* O diffusion along the (10-11)[1-210] symmetric tilt grain boundary in hcp Ru: RPBE (remark: the same calculation in r2SCAN missed its lab check) interstitial O Em ∥ [1-210] 0.83 eV, interstitial O Em ∥ [10-1-2] 1.65 eV
* O diffusion along the Σ = 5 symmetrical [001] tilt boundary on the (210) plane in body-centred cubic Mo: r²SCAN (remark: this method missed its lab check) interstitial O Em ∥ [001] 0.82 eV, interstitial O Em ∥ [1-20] 1.74 eV
* O diffusion along the Σ3 (112)[1-10] symmetric tilt grain boundary in fcc Al: GGA-PBEsol (remark: the same calculation in r2SCAN missed its lab check) interstitial O Em ∥ [1-10] 0.39 eV, interstitial O Em ∥ [11-1] 0.93 eV
* O diffusion along the Σ5 (001) twist grain boundary in fcc Rh: RPBE (remark: the same calculation in r2SCAN missed its lab check) interstitial O Em ∥ [310] 1.03 eV, interstitial O Em ∥ [-130] 1.03 eV